Computed values

Q: What does RPBE//rev-vdW-DF2 give for HCHO* dissociation to CH₂* and O* on the Ir(111) surface at a Cp precoverage of 1.9 nm⁻² (1.61 nm² cell) (remark: the layer has a lower arrangement that the search missed; the clean surface's cell may differ in width)?
A: The energy of the transition state less that on the clean surface, both relative to the gas is 0.15 eV.

Q: What does r²SCAN give for an H on metal at interstitial H (charge -1) in amorphous Ga-Zn mixed oxide with a molar Ga-to-Zn ratio of 1:5 (remark: such values missed their lab check, which had only other elements; a learned potential made the glass; some sites include a lasting rearrangement of the glass; most sites probably have a lower form)?
A: The size of the quadrupole coupling C_Q of ²H (mean over 27 sites) is 0.063 MHz, the size of the quadrupole coupling C_Q of ²H (lowest of 27 sites) is 0.036 MHz, the size of the quadrupole coupling C_Q of ²H (highest of 27 sites) is 0.095 MHz, the scatter (1σ) of the size of the quadrupole coupling C_Q of ²H (over 27 sites) is 0.017 MHz, the size of the quadrupole coupling C_Q of ²H (mean over the 18 sites where it's bonded to 2 Zn) is 0.063 MHz and the size of the quadrupole coupling C_Q of ²H (mean over the 4 sites where it's bonded to 3 Zn) is 0.055 MHz.

Task: estimate the r2SCAN+rVV10 result for the reaction PH2C(CH3)3(g) → PHC(CH3)3* + H* (dissociative adsorption; PHC(CH3)3 goes to the In atom and H to the P atom) at two top atoms that face each other across a trough (bare In and bare P) on clean (110) surface of InP (1.47 nm² cell).
Answer: P-In distance at the transition state (a bond that the reaction forms) 2.58 Å, H-P distance at the transition state (a bond that the reaction forms) 1.58 Å, P-H distance at the transition state (a bond that the reaction breaks) 1.98 Å and lower bound on the transition state's imaginary frequency 289 cm-1

Task: estimate the HSE06 on r2SCAN+rVV10 geometries result for antipolar orthorhombic (Pbca) HfO2 with uncompensated vacancies on 3.12% of the O sites (clamped to the polar phase's (001) plane at +2% biaxial strain, in its own lowest orientation, Hf32O62 cell) (remark: not checked against measurements).
Answer: energy relative to the polar Pca21 film -13.6 meV per formula unit

Task: estimate the DD-r2SCAN result for vanadium (V, which isn't a vacancy) on La's site in hexagonal La2O3 in P-3m1 (net spin 0 μB at charge +2 and 1 μB at charge +1) (remark: the host also self-traps holes; such barriers missed their lab check, and real ones can be far lower).
Answer: classical capture barrier from the configuration-coordinate curves (hole capture at charge +1) 0.37 eV and Marcus capture barrier (hole capture at charge +1) 0.31 eV

Q: What does rev-vdW-DF2 give for gaseous Tb(C5H4SiMe3)3 (C5H4SiMe3 has SMILES C[Si](C)(C)c1cc[cH-]c1) (from the crystal with space group Pbca, 8 formula units per primitive cell)?
A: The dipole moment is 0.41 D and the mean Tb-C bond length is 2.699 Å.

Q: What does r2SCAN with HSE06 band edges give for a Na dopant on a Dy site (Na_{Dy}) in cubic dysprosia (on the 8a site with 6 O neighbours at a mean 2.28 Å, with the pure elements as reservoirs) (remark: the guest's 4f shell is frozen; not checked against measurements)?
A: The formation energy with Fermi level in mid gap is 6.41 eV and the most stable charge with Fermi level in mid gap is -2 e.

Task: estimate the harmonic transition-state theory on r2SCAN+rVV10//rev-vdW-DF2 result for H₂O₂* decomposition to OOH* + H* over Mo(110) in the presence of coadsorbed ethylcyclopentadienyl (EtCp) at 2.3 nm⁻² (1.75 nm² cell) (remark: the same calculation in rev-vdW-DF2 missed its lab check on clean surfaces' barriers; any barrier to entering the layer is left out; only an estimate, as no saddle converged; may be too fast, as any rise to the separated fragments isn't counted).
Answer: log10 of the reaction probability per collision from the gas (300 °C, if the layer doesn't block it) 0.0

Task: estimate the r²SCAN result for a freestanding 0.49-nm-thick (111)-oriented thin film of triniobium aluminide in Pm3̄n (7 atomic layers, both faces Al-terminated) (remark: not checked against measurements).
Answer: excess energy over the bulk crystal (0 K, surplus atoms referred to Al metal) 0.913 eV/atom and excess energy per nominal surface area (0 K, surplus atoms referred to Al metal) 2.03 J/m²

Task: estimate the r²SCAN result for Mg solute at the (202̄1)[12̄10] symmetrical tilt grain boundary in hcp Ru (substituting for Ru 2.4 Å from the boundary plane, one solute atom per 0.72 nm²) (remark: this method missed its lab check).
Answer: segregation energy from a substitutional site in bulk Ru (negative if bound) -0.14 eV

Q: What does r2SCAN+rVV10 give for a freestanding (111)-oriented HfO₂ thin film 6 cation layers thick, cut from the ferroelectric orthorhombic Pca2_1 phase (polar axis c, with 1 × (OH⁻ added on the positive face and H⁺ added on the negative face), doped with 2 Gd for Hf and 1 O vacancy per 45 Å² cell, dopants in the outermost cation layer at the polarization's positive face) (remark: this method missed its lab check; includes a lasting rearrangement of the host; the doped film is only metastable with the dopants in the middle)?
A: The segregation energy from the film's middle (negative if favorable) is -1.312 eV per Gd.

Q: What does HSE06 on r2SCAN+rVV10 geometries give for a heterostructure of monolayer HfS₂ on polar monolayer CuInP₂Se₆ (√3×√3 on 1×1 cells, rotated by 30°, the polar layer strained to fit, the polar layer's dipole towards HfS2, which lies on its side with the Cu) (remark: not checked against measurements)?
A: The valence band maximum relative to the vacuum above (at Γ in the supercell's folded zone) is -5.924 eV, the share of the valence band maximum on layer 1 from the bottom is 100 %, the share of the valence band maximum on layer 2 from the bottom is 0.00 %, the conduction band minimum relative to the vacuum above (at M in the supercell's folded zone) is -4.935 eV, the share of the conduction band minimum on layer 1 from the bottom is 1 % and the share of the conduction band minimum on layer 2 from the bottom is 99 %.

Q: What does HSE06-D3(BJ)//r2SCAN+rVV10 give for the reaction Ga* + 3 F* + 2 H(Me2amd)(g) → Ga vacancy + GaF(Me2amd)2(g) + 2 HF(g) (Me2amd = N,N'-dimethylacetamidinate) at a top Ga atom (originally bonded to 6 F) on GaF3(01-12) at its sixfold site (2.01 nm² cell) (remark: r2SCAN+rVV10 missed its lab check on which materials etch)?
A: The overall reaction energy per atom removed is 3.56 eV.

Q: What does HSE give for Li on Zn's site next to Sn on Ga's site in InGaZnO4 in P2/m (Ga and Zn ordered in rows, charge +1, spin 1/2, about C1 symmetry, nucleus: Sn with 5 O at 1.96 to 2.08 Å, part of the defect, 4.14 Å from the atom with the most spin)?
A: The net spin on the atom (in its Voronoi cell) is 0.000 electrons.

Task: estimate the r2SCAN with semicore states result for an In atom (bonded to 6 O at 2.06 to 2.28 Å) in In₂O₃ with an amorphous structure (defect-free, quenched sample 7) (remark: such values missed their lab check, which had only other elements; a learned potential made the glass).
Answer: quadrupole coupling C_Q of ¹¹⁵In -172 MHz

Task: estimate the HSE result for the vacancy–Al complex (V_{O}–Al_{Ga}) in monoclinic gallium(III) oxide (on the O site with 3 Ga neighbours at a mean 1.91 Å and the Ga site with 6 O neighbours at a mean 2.00 Å, net spin 0 μB at charge +2 and 1 μB at charge +1, in a metastable form at charge +2) (remark: one charge is never the lowest (negative U); the pair isn't bound at some charges; one vibration describes it poorly; from an extrapolated curve; such values missed their lab check).
Answer: Huang Rhys factor (charge +1, from the geometry of charge +2) 96